First-principles data

With DFT (LDA), we obtain for GeBiSe3 (R-3) (in the unit cell of SiBiSe3) (remark: doubtful: the gap is so narrow that the bands may be crossed or inverted) a calculated energy band gap of 0.0 eV.